DFT results

low-density amorphous InGaZnO4 (5.24 g/cm³), Zn atom (bonded to 3 O; to 4 O without the defect; 2.60 Å from the defect) at interstitial H (charge -1; as a hydroxyl; nearest metals Ga at 2.3 Å, Zn at 2.6 Å, Ga at 2.7 Å, Ga at 3.0 Å and In at 3.6 Å) by LAK on r2SCAN geometries (remark: such values missed their lab check; a learned potential made the glass; metals trap two of the electrons, and in HSE06 such forms are almost never as stable as charge +1) → quadrupole coupling C_Q of ⁶⁷Zn 25.5 MHz